Simulation summary

* Al6Si5 (#167), on the lattice of Al6Ge5: r2SCAN hole conductivity effective mass (directional harmonic mean) 0.364 m0, G_VRH 49.62 GPa, isotropic Young's modulus in the Voigt–Reuss–Hill (VRH) scheme 119.8 GPa, elastic modulus C11 133.7 GPa, elastic modulus C12 33.47 GPa
* orthorhombic perovskite barium titanate, +3.6% shear strain between [001] and [010]: PBEsol (remark: doubtful) hole conductivity effective mass (directional harmonic mean) 1.196 m0
* Fr3CuAg2Bi2 (#12): r2SCAN hole conductivity effective mass (directional harmonic mean) 0.617 m0
* Al5As4Sb (#82), +2.25% uniaxial strain along [001]: r2SCAN hole conductivity effective mass (directional harmonic mean) 0.260 m0, strain-induced change in total energy 2.965 meV per atom, uniaxial normal stress (compression negative) 1.798 GPa
* Mg2Zn3S2Se3 (#44), +2% biaxial strain in the (010) plane: vdW-DF2 hole conductivity effective mass (directional harmonic mean) 0.419 m0
* YCoZn4 (#216): rSCAN (remark: doubtful: the gap is so narrow that the bands may be inverted) hole conductivity effective mass (directional harmonic mean) 0.192 m0
* Ta4Ir5As5 (#82): mBJ hole conductivity effective mass (directional harmonic mean) 0.811 m0
* IrAlCl6 (#12): optB88-vdW (remark: doubtful) hole conductivity effective mass (directional harmonic mean) 2.758 m0